Calculated properties

TiSi2 (Fddd), free-standing 0.62 nm thick (010) film, with a the shortest axis and c the longest, 9 atomic layers, both faces Si-terminated and cut 0.72 Å above the next Ti layer, with 4.9 N atoms/nm² adsorbed in an ordered layer on the top face | PBEsol on rescaled r²SCAN geometries (remark: this method missed its lab check on elements' work functions; partly reconstructed from the ideal cut) | average work function of the top and bottom surfaces: 5.07 eV